Calculated properties

rhombohedral MgCd₄S₃Te₂ (space group R3m, rhombohedral), +1.5% strain applied along the [0001] axis by PBEsol -> cell volume per atom 28.3 Å³/atom